{"compound": "NaYGe2Br8", "space_group": "P-1", "method": "r²SCAN+rVV10", "V/N [A^3/atom]": 30.8}